Crystal & Symmetry & Case & Functional & Remark & Result \\
\hline
LiSrHTa2O7 & Ama2 & Ru substituting for Ta (6-fold site), 25% Ru & HSE06 & doubtful & calculated widest gap in the density of states around E$_{F}$ 1.088 eV \\
monoclinic IrNa$_{2}$O$_{4}$ (001) & #12 & 15.7 Å film & PBEsol & doubtful & vacuum work function 4.26 eV \\
orthorhombic TiSb$_{2}$P$_{2}$ & #38 & - & HSE06 & - & compression modulus 81 GPa \\
cubic Co$_{3}$Ni & #221 & - & PBEsol+SOC & - & net magnetic moment μ 1.39 μB/atom \\